Simulation summary

Q: What does GGA-PBEsol give for Nb grain-boundary diffusion in the Σ = 11 (113)[11̄0] symmetric tilt GB of FCC Rh (remark: the same calculation in r2SCAN missed its lab check)?
A: The vacancy-mediated migration barrier of substitutional Nb on Rh sites along [11̄0], as an Nb–vacancy pair is 1.04 eV and the vacancy-mediated migration barrier of substitutional Nb on Rh sites along [332̄], as an Nb–vacancy pair is 2.07 eV.